| Compound | Symmetry | Case | Functional | Remark | Result |
|---|---|---|---|---|---|
| IrNi₁₂Ga₃ | P4/mmm, no. 123 | - | BEEF-vdW | - | electronic DOS in a window of about ±0.4 eV centered on the Fermi energy 1.074 states/eV per atom; spin polarization ratio near the Fermi energy -19.05 %; maximum local spin moment 0.618 μB |
| Mg2Hg2S3Te | R3m | - | revM11 | - | calculated minimum vertical band gap 5.622 eV |
| MnPt2Se6 | C2/m | spins alternating (110) planes | rev-vdW-DF2 | - | magnetic moment 0.0 μB per atom |
| Fe4CoIn2 | R-3m | - | MACE-MPA-0 (machine-learned potential) | - | frequency of the lowest Γ-point optical mode (negative values denote imaginary frequencies) 95.82 cm^-1 |
| MgPb₃Se₂Te₂ | R3m, no. 160 | - | r2SCAN+rVV10 | doubtful: it includes the strain energy of another functional's geometry | formation energy -0.7 eV/atom |
| Co3FeNi4 | Cm | - | EAM (force field) | - | frequency of the lowest Γ-point optical mode (negative values denote imaginary frequencies) 92.37 cm^-1 |
| Ca2PbCl6 | P-31m | +0.75% biaxial strain in the (0001) plane | HSE06+D3 | - | calculated energy band gap 5.1 eV |
| Mn₄Co₈ZnIn₃ | Pm3̄m, no. 221 | +0.5% (110) biaxial strain | PET-OMat-S (machine-learned potential) | - | V/N 13 Å³/atom |